DFT results

Within r2SCAN, Re2Pd2Ag (P-3m1, No. 164) is found to have an enthalpy of formation of -0.02 eV per atom.
Within r2SCAN, CaLu2S4 (Imma, No. 74) is found to have an enthalpy of formation of -2.35 eV per atom.
Sn2WO5 (C2/m, No. 12) was studied in r2SCAN+rVV10, where its enthalpy of formation equals -1.83 eV per atom.
Within optB86b-vdW, MgB2C2 (R-3m, No. 166) is found to have an enthalpy of formation of -0.04 eV per atom.
YMgGeI (P3m1, No. 156) was studied in r2SCAN, where its enthalpy of formation equals -0.79 eV per atom.
Lu2NI2F (P-4m2, No. 115) was studied in r2SCAN+rVV10, where its enthalpy of formation equals -2.27 eV per atom.
Within r2SCAN, NaInI2 (R-3m, No. 166) is found to have an enthalpy of formation of -0.98 eV per atom.
Nd3BiO4Cl4 (Pmm2, No. 25) was studied in r2SCAN, where its enthalpy of formation equals -2.92 eV per atom.
Within r2SCAN, MgCuSn (F-43m) is found to have an enthalpy of formation of -0.19 eV per atom.
Within r2SCAN+rVV10, TlCu27I28 (P3, No. 143) is found to have an enthalpy of formation of -0.16 eV per atom.
Within r2SCAN, Cs2KAlO3 (C2/m) is found to have an enthalpy of formation of -2.10 eV per atom.
Within r2SCAN, NaYS2 (R-3m, No. 166) is found to have an enthalpy of formation of -2.15 eV per atom.
Within r2SCAN+rVV10, BaZn2Cl6 (P-31m, No. 162) is found to have an enthalpy of formation of -1.90 eV per atom.
Within r2SCAN+rVV10, antiperovskite Li3OI is found to have an enthalpy of formation of -1.65 eV per atom.
Within r2SCAN+rVV10, Hf2Bi (P4/nmm, No. 129) is found to have an enthalpy of formation of -0.14 eV per atom.
As measured, HfSi (Pnma) has a formation enthalpy of -34 kcal/mol (298 K, listed as formation energy). Within r2SCAN, FeB-type HfSi (Pnma, No. 62) is found to have an enthalpy of formation of -0.86 eV per atom.
K2Cu10S7 (C2, No. 5) was studied in r2SCAN, where its enthalpy of formation equals -0.46 eV per atom.
Nd2Te5 (Cmcm, No. 63) was studied in r2SCAN+rVV10, where its enthalpy of formation equals -1.31 eV per atom.
As measured, HgCl2 (orthorhombic, Pnma) has a formation enthalpy of -224.3 kJ/mol. HgCl2 (P-3m1) was studied in rev-vdW-DF2, where its enthalpy of formation equals -0.70 eV per atom.
Within r2SCAN+U, NaMoSbO6 (P63, No. 173) is found to have an enthalpy of formation of -1.77 eV per atom.
Within r2SCAN+rVV10, Al3BC (P63/mmc, No. 194) is found to have an enthalpy of formation of -0.19 eV per atom.
SnICl (Pnma, No. 62) was studied in r2SCAN+rVV10, where its enthalpy of formation equals -0.89 eV per atom.
Within r2SCAN, PrPdSn (P-62m, No. 189) is found to have an enthalpy of formation of -0.95 eV per atom.
Within r2SCAN+rVV10, CsMgF3 (R-3m, No. 166) is found to have an enthalpy of formation of -3.47 eV per atom.